Calculated properties

[r²SCAN] defect chalcopyrite Ga₂MnSe₄: lowest zone-centre optic mode frequency (negative when imaginary) = 75.48 cm⁻¹
[HSE] SrCu2SiS4 in I-42m, +3.6% biaxial strain in the (001) plane: cell volume per atom = 20.3 Å3/atom
[HSE12] MgHg3S4 in P-43m: calculated energy gap = 1.67 eV
[rMS-RPBEl] Nb₂Se₃Te in P6̄m2 (remark: doubtful: it includes the strain energy of another functional's geometry): formation energy per atom = -0.69 eV atom⁻¹
[GGA-PBEsol] AgCuTi₄ in Cmmm: mean density of states in a window of roughly ±0.2 eV centred on EF = 0.635 states/eV per atom
[HSE] Ge₃TaTi₂ in P2/m: cell volume per atom = 15.9 Å3/atom
[HSE] B₂FeO₄ in C2/c (remark: not the ground state): formation energy per atom = -2.25 eV atom⁻¹
[mBEEF] LiNaRaSe₄Sn in I4̄: formation energy per atom = -1.28 eV atom⁻¹